Calculated properties

Q: What does ωB97M-V//ωB97X-D3(BJ) give for the gas-phase dissociative ionization e⁻ + CH2C≡CH → CH2C⁺ + CH + 2 e⁻ (parent molecule: propargyl radical) (remark: not checked against measurements)?
A: The reaction threshold energy from thermochemistry at 0 K is 17.84 eV.

Q: What does r2SCAN give for Al on Ru's site at the antiphase boundary on (112) in RuAl (Pm-3m) (with a shift of 1/2[11-1], after sliding sideways from the ideal structure) (remark: not checked against measurements)?
A: The E_seg at the site nearest the fault plane, negative for binding is -0.708 eV.

Q: What does r2SCAN+rVV10 give for an O dangling bond (backed by three Hf) with added H near the interface of amorphous HfO2 on monolayer MoS2 (2.0 angstroms inside the HfO₂ (amorphous) from interface 1) (remark: one site in one model; a lower structure may be missing; not checked against measurements)?
A: The binding energy (positive if bound) relative to interstitial H 5.4 Å into the amorphous HfO2 (Fermi level at mid-gap of monolayer MoS2) is 0.08 eV and the binding energy (positive if bound) relative to interstitial H 5.4 Å into the amorphous HfO2 (Fermi level at the CBM of monolayer MoS2) is 0.08 eV.

Task: estimate the a collision-limit estimate on r2SCAN-D4//PBE0-D3(BJ) result for the gas-phase reaction CdCl2 → CdCl + Cl (remark: not checked against measurements).
Answer: upper-limit estimate of log10(k_∞ / s⁻¹) at T = 200 °C -24.6, upper-limit estimate of log10(k_∞ / s⁻¹) at T = 300 °C -17.3 and upper-limit estimate of log10(k_∞ / s⁻¹) at T = 400 °C -12.2

Q: What does PBEsol give for Ti-substituted Pca2₁ HfO₂, 12.5% of cation sites ((001) film, in-plane biaxial strain 0%, a single quasi-random Hf₂₈Ti₄O₆₄ configuration) (remark: not checked against measurements)?
A: The lattice parameter a is 5.208 Å, the b-axis lattice parameter is 4.977 Å and the lattice constant c is 5.015 Å.

Task: estimate the r2SCAN+rVV10 result for one N2 molecule in Si₂N₂O glass (remark: not checked against measurements; a learned potential made the glass; for the intact gas, which may also react with the glass).
Answer: dissolution energy at the most favourable site (referenced to the free gas, negative for binding, 5-cell median) 0.24 eV and zero-point-corrected solution energy at the lowest-energy site (gas-phase reference, negative when bound, median over 5 cells) 0.29 eV

Task: estimate the RPBE ΔSCF on r2SCAN+rVV10 geometries result for a Xe atom (no bond to the surface) of reacted XeF2 (split into Xe (with no bond to the surface) and 2 × F (on Ti)) on (111) face of TiN with a full O adlayer, one-third H-capped, occupying the positions of the missing next N layer (θ = 1.08 nm⁻²) (remark: not checked against measurements; an idealized termination; other products may be lower; the hole is probably overscreened in this small cell).
Answer: XPS chemical shift of Xe 3d5/2 vs. Xe bonded to 2 F in XeF₂(g) (adsorbate-free surface work function added) -4.63 eV

Task: estimate the DD-r2SCAN result for the Au interstitial (Auᵢ) in α-quartz O₂Si (minimum-energy configuration at every charge state) (remark: not checked against measurements).
Answer: relaxation volume in charge state +2 with the Fermi level at the valence band maximum 9.3 Å³ and relaxation volume ΔV_rel of the +2 charge state, Fermi energy at the conduction band edge 50.6 Å³

Q: What does r2SCAN+rVV10 give for EtSH adsorbed on hydroxylated hexagonal La2O3(0001), with 10.0 OH per nm² (coverage 0.83 per nm², intact) (remark: one of several forms of this termination; the surface is metastable, as it has a lower form; at best metastable, as a reacted form is lower in r2SCAN+rVV10)?
A: The deformation energy of the substrate is 0.10 eV, the adsorbate deformation energy is 0.03 eV, the interaction energy of adsorbate and substrate frozen in their adsorbed geometries is -0.76 eV and the nonlocal vdW term of the adsorption energy is -0.29 eV.

Task: estimate the B3LYP-D4/C-PCM result for the second intermediate in the aqueous cleavage of the Ge-Sn bond of Ge(OH)3-SnH3 (a cluster model of GeSn) by water (3 further explicit waters, in pure water, associative path; at this point: with the bond broken and a new group on the center).
Answer: germanium–tin separation along the bond to the leaving group 4.166 Å

Task: estimate the harmonic transition-state theory on rev-vdW-DF2 result for the reaction of adsorbed RhH with adsorbed H to give adsorbed Rh and adsorbed H₂ on the (111) surface of rhodium (remark: this method missed its lab check on barriers).
Answer: common logarithm of the rate constant of the forward reaction in s⁻¹ per site, at 200 °C and unit coverages 6.8, common logarithm of the rate constant of the forward reaction in s⁻¹ per site, at 300 °C and unit coverages 8.1, common logarithm of the rate constant of the forward reaction in s⁻¹ per site, at 400 °C and unit coverages 9.0 and log10 of the backward rate constant in site⁻¹ s⁻¹ at 300 °C and unit coverages 12.8

Task: estimate the r2SCAN result for an oxygen–titanium divacancy (V_O–V_Ti) in antiferrodistortive O₃SrTi (charge -2, on the O site with 2 Ti at 1.96 Å and 4 Sr at 2.67 to 2.85 Å) (remark: such values missed their lab check, which had only other elements).
Answer: initial-state Sr 3d ΔBE referenced to the defect-free host (1 atom, distance to defect center 2.9 Å, algebraic minimum over 2 nonequivalent sites at that distance) -0.13 eV, initial-state ΔE_B(Sr 3d) w.r.t. perfect crystal (one atom at r = 2.9 Å from defect center, higher-valued of 2 site types at this r) -0.06 eV, initial-state Sr 3d ΔBE referenced to the defect-free host (1 atom, distance to defect center 3.0 Å, algebraic minimum over 2 nonequivalent sites at that distance) -0.09 eV, initial-state ΔE_B(Sr 3d) w.r.t. perfect crystal (one atom at r = 3.0 Å from defect center, higher-valued of 2 site types at this r) 0.03 eV, initial-state Ti 2p core-level shift ΔE_B with respect to the perfect crystal for the atom at 3.0 Å from the defect centre -0.42 eV and Sr 3d binding-energy shift from the defect-free crystal in the initial-state approximation (average of 2 atoms 3.8 Å from the defect center) 0.12 eV

Task: estimate the rev-vdW-DF2 result for an Al₃Ti(211) slab (I4/mmm) (outer planes as cut: Al/Ti/Al/Al at depths of 0.0/0.4/0.8/1.3 Å, axes: 3.8 × 3.8 × 8.6 Å) (remark: not checked against measurements).
Answer: surface energy σ (at mid-range chemical potentials) 2.1 J/m2, surface energy σ (Al-poor limit) 2.0 J/m2 and surface energy σ (Al-rich limit) 2.1 J/m2

Task: estimate the ωB97M-V/SMD//B3LYP-D4 result for the aqueous cleavage of the Si-O bond of Si(OH)3-OSiH3 (a cluster model of SiO2) by acid hydrolysis with H3O⁺ (1 further explicit water, etchant at 1 mol/L, associative path) (remark: this method missed its lab check; with so few waters the separated reactants lie too high, so the etchant seems too reactive).
Answer: Δ‡G at 25 °C (greatest increase from the reactants or any preceding local minimum) 75.3 kJ/mol, log10 k (Eyring, per bond, k in s⁻¹, 25 °C, 1 M etchant) -0.4 and decimal logarithm of the second-order Eyring rate coefficient per bond in dm³ mol⁻¹ s⁻¹ at 25 °C and infinite dilution -0.4

Q: What does PBE0-D3(BJ) give for the gas-phase reaction P(NH2)3 → P(NH2)2 + NH2?
A: The P-L bond length in the reactant (L = leaving ligand, bound through N) is 1.726 Å, the total WMBO to the leaving ligand is 0.88, the relaxed bond force constant k_relaxed for the bond that dissociates is 359 N/m, the Bader fragment charge of the leaving ligand before dissociation is -0.67 e and the electronic dissociation energy with fragments kept at their geometries in the reactant is 382 kJ/mol.

Q: What does r2SCAN give for antimony-doped Hf₀.₅Zr₀.₅O₂ in the polar Pca2_1 phase, Sb on 6.25% of cation sites with compensating V_O on 1.56% of O sites (stress-free, one Hf₁₅Zr₁₅Sb₂O₆₃ SQS, homogeneous ferroelectric reversal along the tetragonal-mediated path) (remark: the same calculation in r2SCAN+rVV10 missed its lab check; the tetragonal structure is distorted; real films switch at far lower fields)?
A: The intrinsic coercive field from the maximum slope of the switching path, forward is 19.5 MV/cm and the intrinsic E_c from the steepest slope of the path (backward) is 6.7 MV/cm.

Task: estimate the RPBE//rev-vdW-DF2 result for CH₂CH₂I* dissociation to CH₂ICH* + H* at the (110) surface of tungsten (remark: not checked against measurements).
Answer: reaction energy E_rxn, non-interacting separate adsorbates -0.26 eV

Q: What does ωB97X-D3(BJ) give for gaseous V(OMe)3 (name: trimethoxovanadium)?
A: The distance from the V centre to the nearest ligand O atom is 1.767 Å, the largest V–O separation between centre and ligand is 1.806 Å, the minimum bond angle θ(O–V–O) is 115 ° and the largest ∠O–V–O is 130 °.

Q: What does r2SCAN give for an O atom (bonded to 1 Ga and 2 Zn; 3.39 Å from the defect) at interstitial H (charge +1; as a hydroxyl; nearest metals Zn at 2.3 Å, Zn at 2.3 Å, Zn at 2.6 Å, Zn at 2.6 Å and In at 2.8 Å) in InGaZnO₄ in the amorphous phase (remark: such values missed their lab check; a learned potential made the glass)?
A: The nuclear quadrupole coupling constant C_Q of ¹⁷O is 4.32 MHz and the asymmetry η_Q of the quadrupole coupling tensor is 0.45.

Q: What does r2SCAN+rVV10//rev-vdW-DF2 give for scission of chemisorbed SiI into I and Si adatoms on Si-terminated NbSi₂(101̄2) (remark: the same calculation in rev-vdW-DF2 missed its lab check; a pose with a barely broken bond is lower; the saddle is mainly another motion than the bond's breaking)?
A: The activation energy from the adsorbed reactant is 0.51 eV.

Task: estimate the r2SCAN-D4//ωB97X-D3(BJ) result for the homogeneous gas-phase silylation step RhCl(CO)₂ + SiHCl₃ → Rh(SiCl₃)(CO)₂ + HCl (remark: not checked against measurements).
Answer: enthalpy of reaction at 298 K 16.5 kJ/mol

Q: What does scalar-relativistic PBE0 give for the potassium–tungsten neutral-atom pair in isolation (zero of energy at infinitely separated atoms, lowest electronic state obtained) (remark: not checked against measurements; lacks spin-orbit coupling, which matters here)?
A: The E_int at R = 1.6 Å is 12.77 eV, the E_int at R = 1.8 Å is 5.957 eV, the E_int at R = 2 Å is 2.780 eV, the E_int at R = 2.2 Å is 1.161 eV, the E_int at R = 2.4 Å is 0.200 eV and the E_int at R = 2.6 Å is -0.392 eV.

Task: estimate the PBEsol result for the band of the Si-H stretch of SiH bonded to Ge and two Si (one mode per cell) at the reacting site after the step Si2H6(g) → Si2H5* + H* (at two bonded surface atoms (bare Ge and bare Ge)) on (110)-oriented silicon with hydrogen surface termination outside the reaction site (cell area 1.3 nm²) (remark: not checked against measurements; the product may have lower forms).
Answer: IR intensity per cell from the dynamic dipole normal to the surface 3.6 km/mol

Q: What does ωB97X-D3(BJ) give for gaseous Hf(NMe2)3 (name: tris(dimethylamido)hafnium)?
A: The zero point energy (ZPE) is 6.678 eV.